Task: estimate the DFT-PBE result for Si7Ge2C2Sn3 [Cm].
Answer: mean Ge–neighbor distance (4 nearest neighbors) 2.368 Å and mean C–neighbor distance (4 nearest neighbors) 2.111 Å

Task: estimate the DFT-PBEsol result for Li4SiGeO6 [Cm].
Answer: mean Ge–neighbor distance (4 nearest neighbors) 1.772 Å and mean Si–neighbor distance (4 nearest neighbors) 1.653 Å

Task: estimate the DFT-PBEsol result for monoclinic GeSi2N4 [P21/m].
Answer: mean Ge–neighbor distance (4 nearest neighbors) 1.830 Å

Task: estimate the DFT-PBEsol result for Mg2SnGeO6 [Cm].
Answer: mean Ge–neighbor distance (4 nearest neighbors) 1.811 Å and mean Sn–neighbor distance (4 nearest neighbors) 2.050 Å

Q: What does DFT-PBEsol give for monoclinic SnGeSi10 [Pm]?
A: The mean Ge–neighbor distance (4 nearest neighbors) is 2.404 Å and the mean Sn–neighbor distance (4 nearest neighbors) is 2.526 Å.

Q: What does DFT-PBE give for orthorhombic ordered MgZnSi0.5Ge0.5O4 [Imm2]?
A: The mean Ge–neighbor distance (4 nearest neighbors) is 1.796 Å.

Task: estimate the DFT-PBE result for monoclinic Si7Ge3CSn3 [Cm].
Answer: mean Ge–neighbor distance (4 nearest neighbors) 2.435 Å and mean C–neighbor distance (4 nearest neighbors) 2.163 Å

Task: estimate the DFT-PBE result for SnGeSi2O8 [P1] (remark: doubtful).
Answer: mean Ge–neighbor distance (4 nearest neighbors) 1.778 Å

Q: What does DFT-PBEsol give for monoclinic SnSi5GeC5 [Cm]?
A: The mean Ge–neighbor distance (4 nearest neighbors) is 2.271 Å and the mean C–neighbor distance (4 nearest neighbors) is 1.982 Å.

Task: estimate the DFT-PBE result for monoclinic Sn2Si6Ge5C3 [C2].
Answer: mean Ge–neighbor distance (4 nearest neighbors) 2.444 Å and mean C–neighbor distance (4 nearest neighbors) 2.111 Å